DFT results

## HfSe₈Zr₃ [R3̄m]
r²SCAN results
r2SCAN gap without the coupling: 0.57 eV

## AlAsTe [Pca2₁]
r²SCAN results
r2SCAN gap without the coupling: 0.64 eV